Computed values

Q: What does r2SCAN give for V<sub>3</sub>GeC [Cmcm]?
A: The mean phonon frequency (V) is 252 cm-1, the mean phonon frequency (Ge) is 210 cm-1 and the mean phonon frequency (C) is 619 cm-1.

Task: estimate the r2SCAN result for PdAuTeO<sub>6</sub> [C2/c].
Answer: mean phonon frequency (Pd) 262 cm-1, mean phonon frequency (Au) 114 cm-1, mean phonon frequency (Te) 235 cm-1 and mean phonon frequency (O) 448 cm-1

Task: estimate the r2SCAN+U result for ScIn<sub>2</sub>CrO<sub>6</sub> [R3].
Answer: mean phonon frequency (Sc) 285 cm-1, mean phonon frequency (In) 170 cm-1, mean phonon frequency (Cr) 313 cm-1 and mean phonon frequency (O) 439 cm-1

Q: What does r2SCAN+U give for tetragonal Ba<sub>2</sub>CoSi<sub>2</sub>O<sub>7</sub>?
A: The mean phonon frequency (Ba) is 104 cm-1, the mean phonon frequency (Co) is 205 cm-1, the mean phonon frequency (Si) is 581 cm-1 and the mean phonon frequency (O) is 463 cm-1.

Q: What does r2SCAN give for MgS [P6<sub>3</sub>mc]?
A: The mean phonon frequency (Mg) is 261 cm-1 and the mean phonon frequency (S) is 237 cm-1.

Q: What does r2SCAN give for TaSn<sub>2</sub> [Fddd]?
A: The mean phonon frequency (Ta) is 134 cm-1 and the mean phonon frequency (Sn) is 110 cm-1.

Q: What does r2SCAN+rVV10 give for SrIrCl<sub>6</sub> [C2/c]?
A: The mean phonon frequency (Sr) is 89 cm-1, the mean phonon frequency (Ir) is 145 cm-1 and the mean phonon frequency (Cl) is 196 cm-1.

Measurements on Cu2SnS3 (phase not stated) find a Debye temperature of 214 K.
Q: What does r2SCAN give for mohite (Cu<sub>2</sub>SnS<sub>3</sub>)?
A: The mean phonon frequency is 188 cm-1, the Debye temperature of the mean phonon frequency is 361 K, the widest phonon gap is 74 cm-1, the zero point energy is 35.0 meV/atom and the isochoric specific heat at 298 K is 0.402 J/(g K).

Task: estimate the r2SCAN result for Rb2Se2O7 [C2/c].
Answer: mean phonon frequency (Rb) 78 cm-1, mean phonon frequency (Se) 316 cm-1 and mean phonon frequency (O) 423 cm-1

Task: estimate the r2SCAN result for ordered Hf<sub>0.25</sub>Ti<sub>0.75</sub>O<sub>2</sub> [P-1].
Answer: mean phonon frequency (Hf) 167 cm-1, mean phonon frequency (Ti) 308 cm-1 and mean phonon frequency (O) 460 cm-1

Task: estimate the r2SCAN result for Am<sub>2</sub>Ge<sub>2</sub>O<sub>7</sub> [Fd-3m].
Answer: mean phonon frequency (Am) 113 cm-1, mean phonon frequency (Ge) 257 cm-1 and mean phonon frequency (O) 440 cm-1

Task: estimate the r2SCAN+rVV10 result for UY2Sr3P6 [C2/m, monoclinic].
Answer: mean phonon frequency (Sr) 124 cm-1, mean phonon frequency (Y) 145 cm-1, mean phonon frequency (U) 118 cm-1 and mean phonon frequency (P) 239 cm-1

Task: estimate the r2SCAN result for α-Cu<sub>2</sub>P<sub>2</sub>O<sub>7</sub> [C2/c].
Answer: mean phonon frequency (Cu) 201 cm-1, mean phonon frequency (P) 637 cm-1 and mean phonon frequency (O) 522 cm-1

Task: estimate the r2SCAN+rVV10 result for Sr<sub>3</sub>Sb<sub>2</sub>O [Cmcm].
Answer: mean phonon frequency (Sr) 118 cm-1, mean phonon frequency (Sb) 83 cm-1 and mean phonon frequency (O) 349 cm-1

Task: estimate the r2SCAN result for CsVO<sub>3</sub> [Pbcm].
Answer: mean phonon frequency (Cs) 61 cm-1, mean phonon frequency (V) 405 cm-1 and mean phonon frequency (O) 408 cm-1

Q: What does r2SCAN give for BaGa<sub>2</sub>H<sub>2</sub> [P-3m1]?
A: The mean phonon frequency (Ba) is 87 cm-1, the mean phonon frequency (Ga) is 147 cm-1 and the mean phonon frequency (H) is 1000 cm-1.